Crystal & Space group & System & Theory & Result \\
\hline
MgZn$_{3}$S$_{2}$Te$_{2}$ & C2 & [100] axis strained uniaxially by +0.8% & HSE06 & distance from tellurium to the furthest atom in its first coordination sphere 2.767 Å; mean ε$_{trans}$ -0.263 % \\
Cd3STe2 & Imm2 & -2% biaxial strain in the (001) plane & HSE06 & distance from tellurium to the furthest atom in its first coordination sphere 2.826 Å; perpendicular strain ε$_{⊥}$ along the (001) normal 2.665 % \\
Sc$_{4}$Se$_{3}$STe$_{2}$ & C2 & -1% (010) biaxial strain & r2SCAN & distance from tellurium to the furthest atom in its first coordination sphere 2.921 Å; perpendicular strain ε$_{⊥}$ along the (010) normal 0.772 % \\
Cd3Zn2Se2Te3 & Imm2 & -1% biaxial strain in the (010) plane & HSE06 & distance from tellurium to the furthest atom in its first coordination sphere 2.799 Å; perpendicular strain ε$_{⊥}$ along the (010) normal 0.871 % \\
In$_{4}$S$_{2}$Te$_{3}$Se & P1 & - & HSE06 & distance from tellurium to the furthest atom in its first coordination sphere 2.848 Å \\
Ba$_{4}$SeTe$_{3}$ & Cmmm & -1.6% (001) biaxial strain & r2SCAN & distance from tellurium to the furthest atom in its first coordination sphere 3.538 Å; perpendicular strain ε$_{⊥}$ along the (001) normal 1.199 % \\
Hg$_{2}$Zn$_{3}$S$_{2}$Te$_{3}$ & Imm2 & [100] axis strained uniaxially by -2% & r2SCAN & distance from tellurium to the furthest atom in its first coordination sphere 2.798 Å; mean ε$_{trans}$ 0.617 % \\
NbW$_{2}$S$_{4}$Te$_{2}$ & Cm & under 4.5 GPa & r2SCAN+D3(BJ) & distance from tellurium to the furthest atom in its first coordination sphere 2.700 Å; relative change in volume ΔV/V$_{0}$ -7.633 % \\
W$_{4}$SeTe$_{7}$ & Cm & [001] axis strained uniaxially by -1.6% & r2SCAN+rVV10 & distance from tellurium to the furthest atom in its first coordination sphere 2.726 Å; mean ε$_{trans}$ 0.317 % \\
Au2HgSiS3Te & Cm & +2.25% biaxial strain in the (001) plane & r2SCAN & distance from tellurium to the furthest atom in its first coordination sphere 3.016 Å; perpendicular strain ε$_{⊥}$ along the (001) normal -2.908 % \\
BeCdSeTe & Pmm2 & - & HSE06 & distance from tellurium to the furthest atom in its first coordination sphere 2.458 Å \\
Cd$_{3}$ZnTe$_{4}$ & Amm2 & [100] axis strained uniaxially by +1.5% & HSE06 & distance from tellurium to the furthest atom in its first coordination sphere 2.853 Å; mean ε$_{trans}$ -0.468 % \\